compound & case & theory & result \\
\hline
intermediate in the aqueous cleavage of the Ti-N bond of Ti(OOH)(OH)2-NHTi(OH)3 (a cluster model of titanium nitride in peroxide) by H3PO4 & 3 further explicit waters, etchant at 1 mol/L, a path on which the metal first binds the new group; at this point: with the bond whole and a new group other than water on the metal & ωB97M-V/SMD//B3LYP-D4 & Wiberg bond order between the central Ti and the leaving N 0.59; IAO charge on the central Ti atom 1.49 e; IAO partial charge of the leaving nitrogen atom -0.93 e \\
second intermediate in the aqueous cleavage of the Ti-N bond of Ti(OH)3-NHTi(OH)3 (a cluster model of the oxidised surface of a nitride of Ti) by H2O2 (keeping its O-O bond) & 3 further explicit waters, etchant at 1 mol/L, a path on which the metal first binds the new group; at this point: with the bond whole and a new group other than water on the metal & ωB97M-V/SMD//B3LYP-D4 & Wiberg bond order between the central Ti and the leaving N 0.41 \\